Computed values

At the r2SCAN level, Zn8Al (#139) shows a NN Zn–Zn separation of 2.73 Å and a distance between the nearest zinc and aluminum atoms of 2.75 Å.
At the r2SCAN shifted to the HSE06 gap level, Gd2MoO6 (I41/acd) shows an energy at which direct absorption first reaches 1 per micrometre of 3.90 eV, a theoretical absorption threshold measured from the band-gap energy of 0.16 eV, an energy at which direct absorption first reaches 10 per micrometre of 4.72 eV, an absorption coefficient at 589 nm from direct transitions of 0.00 per μm and an ideal solar cell efficiency for a 0.5 μm thick absorber with direct absorption only of 0.1 %.
According to r2SCAN+U, Sr2YFeO5 (#36) has a principal EFG component V_zz at the Y site of -8.80 ×10²¹ V/m², an electric field gradient asymmetry η at the yttrium nucleus of 0.57, a principal EFG component V_zz at the Fe site of 3.23 ×10²¹ V/m² and an electric field gradient asymmetry η at the iron nucleus of 0.00.
According to r2SCAN, Sc2Ir5GaSi2 (#127) (remark: metallic, and in good metals electrons carry most of the heat) has a bulk-to-shear modulus ratio of 2.14, a speed of sound (longitudinal) of 5.27 km s⁻¹, a speed of sound (transverse waves) of 2.83 km s⁻¹, a mean sound velocity v_m of 3.16 km s⁻¹, a Debye temperature of 381 K and an amorphous limit of the lattice thermal conductivity of 1.0 W/(m K).